Task: estimate the TASK on r²SCAN geometries result for InN (P63mc) with Te on 6.25% of the N sites (2.0×10²¹ cm⁻³) (periodic array of neutral dopants, at the undoped r2SCAN lattice, no spin-orbit coupling) (remark: not checked against measurements).
Answer: theoretical E_g (undoped host) 0.585 eV

Task: estimate the PBEsol ΔSCF on r²SCAN+rVV10 geometries result for a C atom (in a molecule with no bond to the surface; bonded to 3 F and C) of intact adsorbed CF3COOH on Si(100)-(2×1) with every dimer capped by one OH and one H, the OH groups aligned on one side of the row (areal coverage of 0.85 per square nanometer) (remark: the surface is metastable, as it has a lower form; at best metastable, as a reacted form is lower; less sure, as electrons probably drifted into a level that the hole pulls down).
Answer: C 1s core-level binding energy (CLBE, from the surface's pre-adsorption vacuum level, aligned to one measured peak) 297.24 eV

Q: What does RPBE//rev-vdW-DF2 give for the reaction Ir(MeCp)(cod)* → Ir(cyclo[C(CH2)CHCHCHCH])(cod)* + H* on Ir(211) precovered with 7.7 NH per nm² (1.82 nm² cell, cod: 1,5-cyclooctadiene) (remark: the reactant is unbound in this method, so this means little)?
A: The forward barrier E_a,fwd, referenced to the adsorbed reactant is 1.46 eV.

Q: What does optB86b-vdW on r²SCAN geometries give for rhenium on the iridium site in IrAl [Pm-3m, cubic] (remark: not checked against measurements; may not be converged with the cell's size)?
A: The Re impurity formation energy, referenced to bulk Re and bulk Ir is 0.85 eV.

Task: estimate the r²SCAN+rVV10 result for lithium and tantalum co-doped AlN, rocksalt phase, at 8.33% and 8.33% of the cation sites, respectively (stress-free, Al40Li4Ta4N48 SQS supercell, one configuration) (remark: this method missed its lab check).
Answer: E − E_wz 98.9 meV per formula unit

Q: What does DFT-r2SCAN give for a Ga atom (neighbours O at 1.88, 1.95, 1.97 and 2.03 Å; H at 1.58 Å; nearest metal Ga at 2.99 Å; 1.58 Å from the defect) at an O vacancy holding two H (charge 0; as two H on metals; the missing O was bonded to 1 In, 2 Ga and 1 Zn; nearest metals Ga at 2.0 Å, Ga at 2.2 Å, In at 2.3 Å, Zn at 2.8 Å and Ga at 3.4 Å) in amorphous mixed oxide of indium, gallium and zinc in the atomic proportions 2:3:1 (remark: not checked against measurements; a learned potential made the glass; with the core hole its sign may differ)?
A: The initial-state Ga 1s core-level binding energy shift relative to the Ga average in the defect-free film is -0.22 eV and the change in the atom's initial-state Ga 1s binding energy on introducing the defect is -0.46 eV.

Task: estimate the DFT-r2SCAN result for heavily doped Ge (Fd-3m) with Zn substituting for 1.56% of the host atoms (6.8×10²⁰ cm⁻³) (ordered doping, neutral -43m-symmetry centers, lattice parameters constrained to those of the undoped r2SCAN crystal) (remark: not checked against measurements).
Answer: average Zn nearest-neighbor distance 2.405 angstrom, shift of Zn away from its nominal lattice site 0.00 angstrom and ⟨d_NN⟩ of the replaced atom in the pure host 2.458 angstrom

Task: estimate the DFT-r2SCAN result for an O atom (bonded to 4 Zn; 2.88 Å from the defect) at an O vacancy holding one H (charge +1; as H on metal; the missing O was bonded to 2 Ga and 2 Zn; nearest metals Ga at 1.8 Å, Ga at 1.9 Å, Zn at 2.5 Å, Zn at 2.7 Å and Zn at 3.3 Å) in amorphous mixed oxide of indium, gallium and zinc in the atomic proportions 1:1:4 (remark: not checked against measurements; a learned potential made the glass; includes a lasting rearrangement of the glass; without the cell's charged background, about 0.2 eV higher per unit of positive charge; with the core hole its sign may differ).
Answer: initial-state O 1s core-level binding energy shift relative to the O average in the defect-free film 0.09 eV and change in the atom's initial-state O 1s binding energy on introducing the defect 0.09 eV

Task: estimate the DD-r²SCAN result for Sc on Ga's site next to interstitial F in wurtzite GaN [P63mc] (net spin 1 μB at charge 0 and 0 μB at charge -1) (remark: one charge is never the lowest (negative U); such barriers missed their lab check, and real ones can be far lower).
Answer: classical activation energy for electron capture at charge 0, from the CC diagram 0.28 eV

Task: estimate the PBEsol on r²SCAN geometries result for rhenium on the tantalum site in TaN [P-6m2, hexagonal] (remark: not checked against measurements).
Answer: Re impurity formation energy, referenced to bulk Re and bulk Ta 3.18 eV

Task: estimate the r²SCAN+rVV10 result for a gain peak (mostly the antisymmetric C-H stretch of CH3 bonded to Pt) in the infrared difference spectrum (after less before, reacting groups only, field normal to the surface, 20 cm-1 line width) of the step Pt(MeCp)Me3 → C9H15Pt* + H* (Pt(MeCp)Me3 dissociates at a C-H bond of the ring's methyl) on bare Ru(0001) surface (lateral cell size 1.0 nm²) (remark: such values missed their lab check in r2SCAN+rVV10; the product may have lower forms).
Answer: harmonic normal-mode frequency 3122 cm^-1

Task: estimate the r²SCAN+rVV10//rev-vdW-DF2 result for SiH2Cl on Ni/Si-terminated NiSi(111) at an initial Ni adatom coverage of 7.8 × 10¹⁴ cm⁻² (simulation cell of 1.16 nm² in the surface plane) (remark: the same calculation in rev-vdW-DF2 missed its lab check on clean surfaces; an adsorbed state may be short-lived).
Answer: formation energy taking SiH4(g), HCl(g) and H2(g) as reference states -2.95 eV and adsorption energy difference from the bare surface (positive if weaker) -1.06 eV

Q: What does r²SCAN with a full core hole give for an O atom (neighbours Ga at 1.95 Å (which has 6 O), In at 2.00 Å (4 O), In at 2.08 Å (5 O)) in In-Ga-O in the amorphous phase (In:Ga at. ratio 3:1) (quenched, defect-free, sample ID 5, 1 eV broadening applied, energy calibrant: measured ZnO peak) (remark: not checked against measurements; a learned potential made the glass)?
A: The O K-edge XAS peak cross-section (1st of 5 peaks) is 0.64 Mb, the maximum cross-section σ_max of O K-edge absorption peak 2 of 5 is 0.81 Mb, the O K-edge absorption cross section at the 3rd of 5 peaks is 0.62 Mb, the O K-edge absorption cross section at the 4th of 5 peaks is 0.66 Mb and the O K-edge absorption cross section at the 5th of 5 peaks is 0.45 Mb.

Task: estimate the DFT-r2SCAN result for an O atom (bonded to 2 In, 1 Ga and 1 Zn; 3.32 Å from the defect) at an O vacancy holding one H (charge -1; as H on metal; the missing O was bonded to 2 In and 2 Ga; nearest metals Ga at 1.6 Å, In at 2.1 Å, Ga at 2.2 Å, In at 2.8 Å and Zn at 3.4 Å) in amorphous mixed oxide of indium, gallium and zinc in the atomic proportions 3:2:1 (remark: not checked against measurements; a learned potential made the glass; it may ionize in a larger cell; metals trap two of the electrons, and in HSE06 such forms are almost never as stable as charge +1; without the cell's charged background, about 0.2 eV higher per unit of positive charge; with the core hole its sign may differ).
Answer: initial-state O 1s core-level binding energy shift relative to the O average in the defect-free film -0.01 eV and change in the atom's initial-state O 1s binding energy on introducing the defect 0.03 eV

Task: estimate the r²SCAN molecular dynamics result for the recoil ejection of SiO(CH3) from the surface of α-cristobalite SiO2(101) with 4.9 OCH3 per nm² (individual trajectory after a 31.68 eV surface-normal kick toward the vacuum on SiO(CH3) as a whole, linked to the slab by 3 Si–O bonds, its Si located 3.33 Å below the uppermost atom, 1.63 nm² cell at 0 K).
Answer: potential energy change at 49.55 fs 19.38 eV, potential energy change at 58.26 fs 20.62 eV, potential energy change at 67.58 fs 20.03 eV and potential energy change at 77.88 fs 20.37 eV

Task: estimate the r²SCAN-D4//ωB97X-D3(BJ) result for the gas-phase dissociative ionization e⁻ + ScCl3(NMe3) → ScCl2(NMe3) + Cl⁺ + 2 e⁻ (remark: not checked against measurements).
Answer: thermochemical threshold at 0 K 18.47 eV